r2SCAN+rVV10 run on K2ScTlCl6 [R3], Sr substituting for K (site 1 of 2), 1 in 8 finished: net spin moment of the cell = 1 μB, largest spin moment on one atom = 0.227 μB
HSE12s run on monoclinic PbSnSSe(010) surface [P2_1/m], 6.3 Å film finished: computed smallest direct gap = 1.323 eV
SCAN0 run on 8H-ZnS [P63mc], C substituting for Zn (site 2 of 4), 1 in 24 finished: computed widest gap near the Fermi level = 2.837 eV, computed gap between filled and empty levels = 2.837 eV [experimental value: undoped ZnS (8H, P63mc): band gap 3.83 eV]
HSE06 hybrid DFT run on monoclinic ZrSnO4 [C2/c] finished: computed band gap = 5.2 eV
HSEsol run on tetragonal RhCo2Al3 [P4/mmm] finished: computed band gap = 0.0 eV
PET-OMat-S (machine-learned potential) run on fluorite-type PtSn2, Co_Sn, 1 in 16 finished: substitution energy = 1.3 eV
r2SCAN meta-GGA run on rhombohedral BaZnCr2O8 [R-3], V_O[0] (2-fold site), 36-atom cell, from the pure elements finished: formation energy = 3.0 eV
rVV10 run on monoclinic In5GaSe3S3 [Cm], two-dimensional crystal, 2 layers finished: electron affinity = 5.1 eV
DFT-LDA run on hexagonal Nb3Te4 [P6_3/m], In_Nb, 1 in 18 (remark: doubtful: it includes the strain energy of another functional's geometry) finished: substitution energy = 2.3 eV
DFT (PBEsol) run on Ir3Cu4Al3 [P2/m], (100) surface, 22.5 Å film finished: surface energy = 2.0 J/m2
DFT (PBEsol) run on AlSnS2 [I4/mcm], (100) surface, 15.6 Å film finished: surface energy = 0.1 J/m2
HSE06 hybrid DFT run on MgLaAu4Zn2 [R-3m], neutral Mg vacancy, 32-atom cell, from the pure elements (remark: doubtful: it includes the strain energy of another functional's geometry) finished: formation energy = 1.4 eV